Calculated properties

| Crystal | Symmetry | Case | Method | Remark | net magnetization [μB/atom] | expt. |
|---|---|---|---|---|---|---|
| EuPdGe$_3$ | I4mm | - | r2SCAN meta-GGA | - | 1.36 | - |
| orthorhombic europic fluoride (100) surface | - | d$_{slab}$ = 9.9 Å | HSE06 hybrid DFT | - | 1.50 | - |
| MnCo$_4$ (110) surface | I4/m | d$_{slab}$ = 11.6 Å | HSE06 hybrid DFT | - | 2.31 | - |
| MgMn$_2$F$_6$ | R$\bar{3}$ | - | HSE06 hybrid DFT | - | 1.11 | - |
| Mg$_2$FeGa$_3$ (10$\bar{1}$0) surface | P6$_3$/mmc | d$_{slab}$ = 13.5 Å | HSE03 | - | 0.38 | - |
| Pt4NiAg | P4/mmm | (101) surface, 8.0 Å film | r2SCAN meta-GGA | - | 0.34 | - |
| Rh2NiSn | Fm-3m | - | r2SCAN meta-GGA | - | 0.31 | saturation moment per atom = 0.15 μB (L2_1 Heusler, 4.2 K, in 66 kOe field) |
| Hf$_4$Co$_2$CuRh | P4/mmm | - | MS-PBEl | - | 0.32 | - |
| CoNiZnGe | F$\bar{4}$3m | - | HSE12s | - | 0.44 | - |
| KRuPb$_2$O$_6$ (010) surface | P2$_1$/c | d$_{slab}$ = 9.4 Å | GGA-PBEsol | - | 0.12 | - |
| CoPt (101) surface | I4$_1$/amd | d$_{slab}$ = 10.0 Å | DFT-LDA | - | 1.14 | - |
| copper(II) tantalate | P$\bar{1}$ | - | HSE12s | not the ground state | 0.11 | - |
| Fe$_5$CoRh$_2$ | I4/mmm | - | WC | - | 2.21 | - |
| Fr$_3$FeF$_6$ (110) surface | Fm$\bar{3}$m | d$_{slab}$ = 10.1 Å | sX-LDA | - | 0.50 | - |
| TbGa2 | P6/mmm | - | GGA-PBEsol | - | 2.01 | - |
| PtB | - | (100) film, about 8 Å thick, with Co for the outermost Pt | HSE06 hybrid DFT | - | 0.46 | - |
| MnSn (10$\bar{1}$1) surface | P6/mmm | d$_{slab}$ = 10.6 Å | GGA-PBEsol | - | 1.19 | - |
| Ru$_3$CoAl$_4$ (100) surface | I4/mmm | d$_{slab}$ = 4.2 Å | r2SCAN meta-GGA | - | 0.35 | - |
| LiMnF$_4$ | P2$_1$/c | - | GGA-PBEsol | - | 0.67 | - |
| VGeSb | - | (100)-oriented film, approximately 7 Å thick, indexed in the unit cell of the ordered structure | r2SCAN meta-GGA | - | 0.34 | - |
| FeRh$_4$Si$_2$ | R$\bar{3}$m | - | rMS-RPBEl | - | 0.58 | - |
| Co5NiGa6 | Cmmm | - | HISS | - | 0.53 | - |
| Ca$_4$MnHgO$_6$ | C2/m | - | r2SCAN meta-GGA | - | 0.42 | - |
| Ni3Sn-type UPt$_3$ (0001) surface | - | d$_{slab}$ = 7.4 Å | HISS | - | 0.43 | - |